SrIrBN (P4/nmm, No. 129), (100) face, slab thickness = 9.4 Å by r2SCAN → average nearest-neighbor distance ⟨dNN⟩ 1.899 angstrom, distance between the top and bottom atomic planes of the slab 7.519 angstrom, minimum atomic pair distance r_min 1.343 angstrom
Nb2Co3Zn2 (R-3m, No. 166), (0001) face, slab thickness = 12.6 Å by PBEsol → average nearest-neighbor distance ⟨dNN⟩ 2.447 angstrom, distance between the top and bottom atomic planes of the slab 11.27 angstrom, minimum atomic pair distance r_min 2.419 angstrom
Cd4HgS4Se (Imm2, No. 44), (100) face, slab thickness = 8.3 Å by HSE06 → average nearest-neighbor distance ⟨dNN⟩ 2.502 angstrom, distance between the top and bottom atomic planes of the slab 6.800 angstrom, minimum atomic pair distance r_min 2.468 angstrom
LaIrAl, thin film exposing the (010) face, thickness ≈ 8 Å, indices referred to the ordered cell, Ga substituted for the outermost Al by PBEsol → average nearest-neighbor distance ⟨dNN⟩ 2.643 angstrom, separation of the outermost nuclei along the surface normal 6.477 angstrom, nearest-neighbor distance between a substituted site and the rest of the film 2.563 angstrom
NaAcTe2, thin film exposing the (11-20) face, around 9 Å thick, {110} surface in the parent cubic setting, substitutional Sb on the outermost Ac sites by PBEsol → average nearest-neighbor distance ⟨dNN⟩ 3.012 angstrom, separation of the outermost nuclei along the surface normal 7.151 angstrom, nearest-neighbor distance between a substituted site and the rest of the film 2.875 angstrom
MoFe4 (I4/mmm), (001) surface, 14.5 Å film by r2SCAN → average nearest-neighbor distance ⟨dNN⟩ 2.485 angstrom, distance between the top and bottom atomic planes of the slab 13.31 angstrom, minimum atomic pair distance r_min 2.440 angstrom
Pt2AuTe3 (P-3m1), (0001) surface, 10.2 Å film by r2SCAN → average nearest-neighbor distance ⟨dNN⟩ 2.660 angstrom, distance between the top and bottom atomic planes of the slab 8.045 angstrom, minimum atomic pair distance r_min 2.631 angstrom
VPdS2 (P-6m2, No. 187), (11-20) face, slab thickness = 9.2 Å by r2SCAN → average nearest-neighbor distance ⟨dNN⟩ 2.272 angstrom, distance between the top and bottom atomic planes of the slab 8.017 angstrom, minimum atomic pair distance r_min 2.199 angstrom